## wurtzite GaN in P63mc, Li on Ga's site next to P on N's site, in its lowest form at each charge
hybrid DFT (HSE06) results
remark: not checked against measurements
transition level above the valence band top at a hydrostatic volume change of -1.5% (-1/-2): 2.005 eV
transition level above the valence band top at a hydrostatic volume change of +1.5% (-1/-2): 1.929 eV
transition level above the valence band top at -2% biaxial strain in the (001) plane (-1/-2): 1.803 eV
transition level above the valence band top at +2% biaxial strain in the (001) plane (-1/-2): 1.948 eV
transition level above the valence band top at -1% strain under uniaxial stress along [100] (-1/-2): 1.903 eV
transition level above the valence band top at +1% strain under uniaxial stress along [100] (-1/-2): 1.952 eV

## amorphous Si$_{3}$N$_{4}$ with NH$_{2}$ and NH surface densities of 4.3 and 4.3 nm⁻², etch step (*N)3Si(OH) + H2O(g) + H2O(g) → (*N)2Si(OH)2 + *NH + H2O(g) (H2O breaking the Si-N back bond, with a second H2O as the proton's relay), fourfold-coordinated Si, initially 1.65 Å from O and 1.73/1.78/1.79 Å from its N neighbors, 1.78 Å bond dissociates, 1.16 nm² simulation cell
r2SCAN+rVV10 results
remark: one patch of a glass that a learned potential made; one site of one small amorphous model; the surface is metastable, as it has a lower form
Hirshfeld charge of the reacting Si atom (at the transition state): 0.49 e

## amorphous In-Ga oxide (In:Ga = 1:5), Ga atom (bonded to 4 O; 3.32 Å from the defect) at interstitial H (charge +1; as a hydroxyl; nearest metals Ga at 2.4 Å, Ga at 2.5 Å, In at 2.5 Å, Ga at 2.7 Å and Ga at 3.3 Å)
DFT (r2SCAN) results
remark: such values missed their lab check; a learned potential made the glass; the sign means little, as η is near 1
quadrupole coupling C_Q of ⁷¹Ga: 15.8 MHz
field-gradient asymmetry η: 0.98

## formation of CH$_{3}$O* and H* from CH$_{3}$OH* on the Ir(211) slab with EtCp preadsorbed at a surface density of 1.6 nm⁻², 1.82 nm² surface supercell
r2SCAN+rVV10//rev-vdW-DF2 results
remark: the same calculation in rev-vdW-DF2 missed its lab check on clean surfaces' barriers; any barrier to entering the layer is left out
energy of the transition state relative to the gas-phase reactant: -0.49 eV

## SiO$_{2}$(101) (α-cristobalite, 4.9 single silanols/nm²), band of the O-H stretch of OH bonded to Si (one mode per cell) at the reacting site after the step O-HfI3* + H2O → O-HfI2(OH)* + HI (earlier: HfI4 binds at O-H and loses I as HI), 1.6 nm² supercell
r2SCAN+rVV10 results
remark: the product may have lower forms
mean length of the stretching bonds: 0.962 Å
Cartesian force constant between the bond's two atoms (along the bond): 50.0 eV/Å²

## a Ga dangling bond (backed by three N) with Mg in place of the Ga near the interface of SiO2 on the polar faces of Al0.25Ga0.75N, 0.6 Å into the Al0.25Ga0.75N from interface 1, the metal face, (0001), of Al0.25Ga0.75N against SiO2
hybrid DFT (HSE06) results
remark: one site in one model
net spin moment (charge state +1): 1 μB
length of the Mg atom's shortest bond, to O (charge state +1): 2.058 Å
intrinsic atomic orbital (IAO) charge of the Mg atom (charge state +1): 1.66 e
largest Hirshfeld spin of one atom, on N (charge state +1): 0.73 μB

## Hf1 O2 in Pca2$_{1}$, orthorhombic, titanium–zirconium defect pair (Ti$_{Hf}$–Zr$_{Hf}$), charge -2, spin 1, about C1 symmetry, nucleus: Hf with 7 O at 2.06 to 2.22 Å, 3.45 Å from the atom with the most spin
r2SCAN on HSE06 geometries results
remark: the electron may be partly the host's own
net spin on the atom (in its Voronoi cell): 0.012 electrons

## InF$_{3}$(01$\bar{1}$2) facet, ligand transfer F* + Ga(CH3)3 → CH3* + GaF(CH3)2, which hands CH3 to a top In atom (originally bonded to 6 F), surface unit cell of 1.17 nm²
rev-vdW-DF2//r2SCAN+rVV10 results
remark: r2SCAN+rVV10 missed its lab check on barriers; a higher saddle may lie on the way; a ligand has nearly transferred in the adsorbed state; the barrier may be largely the molecule's release from another site; the saddle may be that of another motion
activation barrier (from the adsorbed state): 0.64 eV

## (2×2)-O/Ru(0001) (0.25 ML, hcp hollow), C atom (bonded to 3 H and C; one of 2 alike) of intact adsorbed SiH3(NEt2), coverage 0.99 × 10¹⁴ cm⁻²
PBEsol ΔSCF on r2SCAN+rVV10 geometries results
remark: its lab check passed, but had no case like this; at best metastable, as a reacted form is lower; the hole is probably overscreened in this small cell
core-level C 1s binding energy (from the Fermi level, calibrated to one measured line): 284.36 eV

## amorphous Ga-Zn-O with Ga:Zn = 1:5, O atom (bonded to 3 Ga at 1.87 to 1.93 Å), defect-free, melt-quenched sample 7
HSE06 on r2SCAN geometries results
remark: such values missed their lab check; a learned potential made the glass
quadrupole coupling C_Q of ¹⁷O: 4.81 MHz

## β2(2×4) reconstruction of otherwise bare InAs(001), reaction Cl* + H* → HCl(g) (recombinative desorption) at a threefold atom at the trench's edge and the dimer atom that it bears (In-Cl and As-H), surface cell area 2.96 nm²
transition-state theory on RPBE//r2SCAN+rVV10 results
remark: r2SCAN+rVV10 missed its lab check on barriers
log10 of the rate constant of crossing the barrier in s⁻¹ (400 °C): 6.3
log10 of the rate constant of crossing the barrier in s⁻¹ (550 °C): 7.5
log10 of the rate constant of crossing the barrier in s⁻¹ (700 °C): 8.4

## near-interface As_Ga in the Al$_{2}$O$_{3}$/As-terminated In$_{0.5}$Ga$_{0.5}$As(001) system, 5.4 Å from interface 2 on the In$_{0.5}$Ga$_{0.5}$As side, lower As-terminated In$_{0.5}$Ga$_{0.5}$As (001) abutting Al$_{2}$O$_{3}$, 4×As coordination
hybrid DFT (HSE06) results
remark: one site in one model
net spin moment (charge state -1): 1 μB
length of the As atom's shortest bond, to As (charge state -1): 2.481 Å
intrinsic atomic orbital (IAO) charge of the As atom (charge state -1): 0.14 e
largest Hirshfeld spin of one atom, on As (charge state -1): 0.23 μB

## cubic BN (F-43m) with Ge on 3.12% of the N sites (2.7×10²¹ cm⁻³), periodic array of neutral dopants, at the undoped r2SCAN lattice, site symmetry 3m, no spin-orbit coupling
HSE06 on r2SCAN geometries results
remark: not checked against measurements; another form is close in energy, and other methods may prefer it
shift on doping of the lowest level into which the valence band edge splits (majority spin): -0.472 eV
spectral weight of the lowest level into which the valence band edge splits (majority spin): 23 %
shift on doping of the second-lowest level into which the valence band edge splits (majority spin): -0.431 eV
spectral weight of the second-lowest level into which the valence band edge splits (majority spin): 50 %
shift on doping of the third-lowest level into which the valence band edge splits (majority spin): 1.705 eV
spectral weight of the third-lowest level into which the valence band edge splits (majority spin): 9 %

## the reaction Al(CH3)* → Al* + CH3* on Al/Ir-terminated IrAl(110) precovered with 9.8 Al per nm², 1.02 nm² cell
harmonic transition-state theory on r2SCAN+rVV10//rev-vdW-DF2 results
remark: the same calculation in rev-vdW-DF2 missed its lab check on clean surfaces' barriers; an adsorbed state may be short-lived; the search may have missed a lower arrangement of the layer
log10 of the forward rate constant in s⁻¹ (200 °C): 8.9
log10 of the forward rate constant in s⁻¹ (300 °C): 9.5
log10 of the forward rate constant in s⁻¹ (400 °C): 10.0

## 3R-MoS2 in R3m, interstitial C
r2SCAN+rVV10 with HSE06 band edges results
remark: a lower state may be missing
zero phonon line (electron capture at charge 0): 0.84 eV
relaxation energy (electron capture at charge 0): 0.07 eV
emission width at 300 K (electron capture at charge 0): 0.14 eV

## polar orthorhombic ZrO$_{2}$(001) thin film (space group Pca2_1) with nickel-terminated NiSi$_{2}$(001) top and bottom electrodes shorted together, idealized single-domain stack with sharp interfaces, film of 8 cation planes, its in-plane lattice imposed on NiSi$_{2}$ (CaF2 prototype), polarization taken as the change from cubic fluorite
PBEsol with a finer k-mesh on r2SCAN+rVV10 geometries results
remark: the same calculation in r2SCAN+rVV10 missed its lab check; the electrode is strained by up to 5.8%; includes any change in the interface's bonding
change in the electron barrier on polarization switching (pointing away from the electrode minus toward it): -0.54 eV

## Si0.5Ge0.5(100)-(2×1), with one H on each dimer atom, etch step (*Ge)(*Si)(*SiH)GeH + HCl(g) → (*Si)(*SiH)GeHCl + *GeH (HCl breaking the Ge-Ge back bond), at the Ge that starts bonded to H at 1.54, Si at 2.40, Si at 2.46 and Ge at 2.44 Å, whose 2.44 Å bond breaks, 1.22 nm² cell
RPBE//r2SCAN+rVV10 results
remark: not checked against measurements; one random arrangement of the alloy
adsorption energy before reaction (negative if bound): 0.13 eV
reaction energy (from the separated reactants to the product): 0.67 eV

## adsorbate-free Y$_{2}$O$_{3}$(111) (bixbyite), reaction Y(acnac)* + Hacnac(g) → Y(acnac)2* + H* (on O) (acnac = 4-iminopent-2-en-2-olate) at a top Y atom (originally bonded to 5 O), surface unit cell of 1.94 nm²
HSE06-D3(BJ)//r2SCAN+rVV10 results
remark: not checked against measurements; a state may be metastable
reaction energy of the ligand's uptake: -2.29 eV

## bare TiN(100), surface Ti atom (bonded to 5 N, and to Cl of the adsorbate; level with the adsorbate-free surface's top heavy atom; one of 2 alike) beside intact adsorbed SOCl2, coverage 0.86 per nm²
r2SCAN ΔSCF on r2SCAN+rVV10 geometries results
remark: its lab check passed, but had no case like this; partly dissociated, with a bond stretched by over 18%; its calibration, in a metal, may not carry over; at best metastable, as a reacted form is lower
core-level Ti 2p3/2 binding energy (from the Fermi level, calibrated to one measured line): 455.02 eV

## bare GaAs(110) surface, O atom (bonded to Ru) of intact adsorbed RuO4, coverage 0.74 × 10¹⁴ cm⁻²
r2SCAN+rVV10 results
remark: partly dissociated, with a bond stretched by over 18%; a bond of the surface opens
bond length O-Ru: 1.65 Å
height above the adsorbate-free surface's top heavy atom: 2.8 Å

## 4H-SiC, scandium–oxygen defect pair (Sc$_{Si}$–O$_{i}$), 4H polytype, charge 0, spin 1/2, on the quasi-cubic site of Si, about Cs symmetry, nucleus: C with 1 O at 1.36 Å, 2 Si at 1.83 Å and 1 Sc at 2.42 Å, with the most spin
PBEsol on HSE06 geometries results
isotropic ¹³C hyperfine coupling a: 45.2 MHz
axial ¹³C hyperfine coupling b (A∥ = a + 2b): 50.4 MHz
net spin on the atom (in its Voronoi cell): 0.510 electrons

## Ru migration in bulk Mo
RPBE results
remark: the same calculation in r2SCAN missed its lab check
energy of the substitutional Ru above the most stable state of Ru there: 0.00 eV
energy of the pair of substitutional Ru and a vacancy on Mo sites above the most stable state of Ru there: 2.41 eV

## the reactant complex of the gas-phase ligand exchange Mo(CH2CHCH2)4 + AlCl3 → Mo(CH2CHCH2)3Cl + Al(CH2CHCH2)Cl2, singlet
ωB97X-D3(BJ) results
Mo-C distance (bond that the reaction breaks): 2.26 Å
Mo-C Mayer bond order (bond that the reaction breaks): 1.61
Al-Cl distance (bond that the reaction breaks): 2.11 Å
Al-Cl Mayer bond order (bond that the reaction breaks): 1.13
Mo-Cl distance (bond that the reaction forms): 5.13 Å
Mo-Cl Mayer bond order (bond that the reaction forms): 0.00

## the reaction NH2N* → NHN* + H* on Pt(111)
optB88-vdW//rev-vdW-DF2 results
remark: not checked against measurements
reaction energy (each species adsorbed separately): 0.08 eV

## the aqueous oxidation of the Si-Si bond of SiH-Si under the dimer of a nine-atom cage cut from Si(100) and capped with H (a cluster model of silicon) by peracetic acid, 3 further explicit waters, etchant at 1 mol/L, multistep oxidation
LC-ωPBE-D3(BJ)/SMD//B3LYP-D4 results
remark: this method missed its lab check
Gibbs energy of the reactant complex relative to the separated reactants (25 °C): 18.2 kJ/mol
Gibbs energy of the intermediate relative to the separated reactants (with the bond whole, 25 °C): 90.6 kJ/mol
Gibbs energy of the second transition state relative to the separated reactants (Si-O forms, Si-Si breaks and O-O breaks, 25 °C): 128.9 kJ/mol
Gibbs energy of the product complex relative to the separated reactants (25 °C): -450.0 kJ/mol

## the transition state for diffusion of F into the Si-terminated PtSi(011) surface, axes b < a < c, the most weakly bound atom of an adsorbed layer of 5.1 F atoms/nm² (4 per cell), with the others left on the surface, between its most stable site up to 2.37 Å deep and that 2.37 to 4.73 Å deep
rev-vdW-DF2 results
largest displacement of a host atom (in the cell, from all its F atoms together): 0.84 Å
strain energy of the host lattice (in the cell, from all its F atoms together): 2.97 eV

## tetragonal (P42/nmc) HfO2 with Y on 12.5% of the cation sites and compensating vacancies on 3.12% of the O sites, clamped to the polar phase's (001) plane at -2% biaxial strain, in its own lowest orientation, one quasi-random Hf28Y4O62 cell
DFT (LDA) results
remark: not checked against measurements; the tetragonal cell is distorted, and is tetragonal only on average
shortest edge of the pseudocubic cell: 4.916 Å
middle edge of the pseudocubic cell: 5.084 Å
longest edge of the pseudocubic cell: 5.111 Å

## Ge(110) surface with each topmost Ge atom bonded to one H atom, etch step (*Ge)(*GeH)2GeH + I(g) → (*Ge)(*GeH)2Ge• + HI(g) (I• taking H), 1.36 nm² supercell
HSE06-D3(BJ)//r2SCAN+rVV10 results
remark: this method missed its lab check on barriers; a barrierless path may exist; a lower path may exist; no saddle was found; semilocal DFT tends to lower or remove radicals' barriers
activation barrier (from the adsorbed state): 0.48 eV

## SiH$_{3}$I on the Sc/Si-terminated ScSi(010) surface (c < a < b setting)
r2SCAN+rVV10//rev-vdW-DF2 results
remark: the same calculation in rev-vdW-DF2 missed its lab check on binding energies; a pose with a barely broken bond is lower; some starts fell apart, so it may be short-lived
harmonic free energy of adsorption at 10 Pa (200 °C): -0.75 eV
harmonic free energy of adsorption at 10 Pa (300 °C): -0.50 eV
harmonic free energy of adsorption at 10 Pa (400 °C): -0.26 eV

## A-type La$_{2}$O$_{3}$, carbon atom occupying a lanthanum lattice site, net magnetization 2 μB (q = +3), 1 μB (q = +2)
HISS results
remark: the same atoms are lower as another defect; the host also self-traps holes; such barriers missed their lab check, and real ones can be far lower
classical capture barrier from the configuration-coordinate curves (hole capture at charge +2): 0.01 eV
Marcus capture barrier (hole capture at charge +2): 0.01 eV

## bare MgO(100) surface, F atom (in F5W; bonded to W, and to Mg of the surface; one of 3 alike) of the adsorbed product of the step WF6 → WF5* + F*, coverage 0.71 × 10¹⁴ cm⁻²
r2SCAN ΔSCF on r2SCAN+rVV10 geometries results
remark: its lab check passed, but had no case like this; the product may have lower forms
core-level F 1s binding energy (from the vacuum level of the adsorbate-free surface, calibrated to one measured line): 689.42 eV

## interstitial O near the HfSiO$_{4}$/Si(001) interface, 0.5 Å from interface 2 into the Si, lower (001) Si face in contact with HfSiO$_{4}$, 3×Si bonds for Q = +2, 2×Si bonds for Q = -2
hybrid DFT (HSE06) results
remark: one site in one model; its rebonding leaves an atom further out short of a bond
net spin moment (charge state -1): 1 μB
length of the O atom's shortest bond, to Si (charge state -1): 1.697 Å
intrinsic atomic orbital (IAO) charge of the O atom (charge state -1): -0.94 e
largest Hirshfeld spin of one atom, on Si (charge state -1): 0.22 μB